Simulation summary

Ni$_7$Mg (Fm$\bar{3}$m, No. 225), -0.5% isotropic strain within the (001) plane
functional: EAM (force field)
volume per atom: 12.6 Å^3/atom

Fe$_3$NiS$_6$ (R$\bar{3}$, No. 148)
functional: PET-OMat-S (machine-learned potential)
lowest ω$_{opt}$(Γ) (< 0 if imaginary): -108.7 1/cm

Ti$_3$HfMn$_4$ (Fmmm, No. 69)
functional: DFT-r2SCAN
remark: doubtful
net magnetization: 0.42 μB/atom

C$_6$H$_{16}$O$_{14}$ (P$\bar{1}$, No. 2), 8 GPa
functional: HSE06+D3
cell length a: 5.862 angstrom
cell parameter along the b axis: 6.324 angstrom
lattice constant c: 6.864 angstrom
D$_{calc}$: 2.341 g/cc
⟨d$_{NN}$⟩: 1.052 angstrom
minimum distance from H to its nearest neighbors: 0.972 angstrom

Cd$_4$MgSTe$_4$ (Cm, No. 8)
functional: DFT-HSE06
calculated minimum direct band gap: 1.685 eV

Fe$_3$Ir$_{13}$ (Amm2, No. 38)
functional: TM
net magnetization: 0.54 μB/atom

NiMoF$_6$ (R$\bar{3}$, No. 148), -1.2% axial strain in the [0001] direction
functional: DFT-PBEsol
remark: doubtful: the gap is so narrow that the bands may be crossed or inverted
calculated minimum direct band gap: 0.056 eV

dimorphite (As$_4$S$_3$), +1% isotropic strain within the (001) plane
functional: HSE06+D3
calculated minimum direct band gap: 2.996 eV
energy difference ΔE with respect to the unstrained lattice: 0.138 meV per atom
direction-averaged in-plane stress σ$_{ip}$ (positive for tension): 0.084 GPa

WCu$_8$ (I4/mmm, No. 139), at the lattice parameters of WNi$_8$
functional: DFT-r2SCAN
D(E) averaged from about 0.2 eV below to about 0.2 eV above E$_F$: 0.547 states/eV per atom
Voigt–Reuss–Hill shear modulus: 68.32 GPa
Young's modulus (Voigt–Reuss–Hill average): 189.6 GPa
elastic constant C$_{11}$: 418.0 GPa
elastic constant C$_{12}$: 152.6 GPa
elastic constant C$_{13}$: 266.1 GPa

ZrMoNi2Si4 (P4mm)
functional: DFT-r2SCAN
D$_{calc}$: 6.164 g/cc
⟨d$_{NN}$⟩: 2.435 angstrom
cell length a: 3.568 angstrom
lattice constant c: 8.823 angstrom
mean bond length between the Mo site and its 12 nearest neighbours: 2.723 angstrom

Hf$_4$BP$_3$ (Pm$\bar{3}$m, No. 221)
functional: DFT (LDA)
calculated band gap: 0.00 eV

W2RuCo3 (R-3m), on the lattice of Nb2RuCo3
functional: DFT-r2SCAN
remark: doubtful: the cells may be in different spin or electronic states, so their differences needn't come from the stated change
D(E) averaged from about 0.2 eV below to about 0.2 eV above E$_F$: 0.843 states/eV per atom

CdCl$_2$, two-dimensional (2D) nanosheet
functional: r²SCAN+D3(BJ)
E$_{vac}$ − E$_{VBM}$: 8.34 eV

WRu2Ni (P4/mmm)
functional: DFT-r2SCAN
Debye temperature Θ$_D$ from the average sound velocity: 474.6 K

Pt2Al3 (P-3m1), +1.2% uniaxial strain along [0001]
functional: PET-OMat-S (machine-learned potential)
volume per atom: 16.4 Å^3/atom

Fe$_4$Pd$_4$Pt$_5$ (I4/m, No. 87)
functional: PET-OMat-S (machine-learned potential)
volume per atom: 14.0 Å^3/atom

TaRh (P4/mmm, No. 123)
functional: WC
D(E) averaged from about 0.2 eV below to about 0.2 eV above E$_F$: 0.732 states/eV per atom
mean Fermi velocity ⟨v$_F$⟩: 6.411 10⁵ m/s

CaCuAs (P$\bar{6}$2m, No. 189)
functional: PET-MAD-S 1.6 (machine-learned potential)
Voigt–Reuss–Hill shear modulus: 40.37 GPa
Young's modulus (Voigt–Reuss–Hill average): 100.2 GPa
relative energy vs. the P63/mmc polymorph: 113.8 meV per atom
Voigt-Reuss-Hill Poisson ratio ν$_{VRH}$: 0.241
longitudinal wave velocity of the polycrystalline aggregate: 4.755 km/s
shear sound speed (polycrystalline): 2.778 km/s

Cd2Al2SiGeO8F2 (C2), -0.8% uniaxial strain along [010]
functional: DFT-PBEsol
energy difference ΔE with respect to the unstrained lattice: 0.504 meV per atom
applied uniaxial stress (σ > 0 for tension): -1.849 GPa

InAu$_3$O$_6$ (P$\bar{1}$, No. 2)
functional: DFT-HSE06
calculated band gap: 2.48 eV

Nb$_2$Pd$_4$InGa (Pmmm, No. 47)
functional: SevenNet-l3i5 (machine-learned potential)
remark: without LO-TO splitting
ω$_{max}$(Γ): 206 1/cm

NaLi$_2$MoO$_4$ (I$\bar{4}$2m, No. 121)
functional: PET-OMat-S (machine-learned potential)
remark: doubtful: it relaxed to a cell whose proportions differ from the given one's by over 8%
Voigt–Reuss–Hill shear modulus: 20.25 GPa
Young's modulus (Voigt–Reuss–Hill average): 53.11 GPa
elastic constant C$_{11}$: 101.4 GPa
elastic constant C$_{12}$: 40.61 GPa
elastic constant C$_{13}$: 41.96 GPa
elastic constant C$_{33}$: 39.54 GPa

Zn$_2$MgSi$_2$O$_7$ (P$\bar{4}$2$_1$m, No. 113)
functional: DFT-HSE06
average electron effective mass: 0.40 m_e

SrLaPt$_2$P$_2$ (P$\bar{3}$m1, No. 164), -1% isotropic strain within the (0001) plane
functional: DFT-r2SCAN
strain along the (0001) plane normal: 0.759 %

Pb2W2S3Se5 (P3m1)
functional: rev-vdW-DF2
D(E) averaged from about 0.4 eV below to about 0.4 eV above E$_F$: 0.696 states/eV per atom

Cs3TeO4F (I4/mcm)
functional: DFT-r2SCAN
Voigt–Reuss–Hill shear modulus: 12.78 GPa
Young's modulus (Voigt–Reuss–Hill average): 32.56 GPa
elastic constant C$_{11}$: 36.84 GPa
elastic constant C$_{12}$: 13.12 GPa
elastic constant C$_{13}$: 19.18 GPa

SrCaPt$_4$Sb$_4$ (P4mm, No. 99), +4.5% biaxial strain parallel to (001), zero out-of-plane strain
functional: DFT-PBEsol
direction-averaged in-plane stress σ$_{ip}$ (positive for tension): 7.294 GPa

Mg$_2$ZrTaN$_4$ (Imma, No. 74), Imma-ordered, unlike-pair fraction 46%
functional: DFT-r2SCAN
volume per atom: 10.9 Å^3/atom

HfVMoGa$_4$ (I$\bar{4}$m2, No. 119)
functional: PET-OMAD-S (machine-learned potential)
lowest ω$_{opt}$(Γ) (< 0 if imaginary): 91.52 1/cm

Be3Zn3Se4Te2 (P3m1)
functional: SevenNet-0 (machine-learned potential)
volume per atom: 22.2 Å^3/atom

Lu$_2$ZnSi$_2$ (Immm, No. 71)
functional: DFT-r2SCAN
bulk modulus B: 95 GPa

Ag$_2$ZrWO$_6$ (R3, No. 146)
functional: DFT-PBEsol
remark: doubtful
direction-averaged hole mass m$_h$ (harmonic mean): 2.594 m_e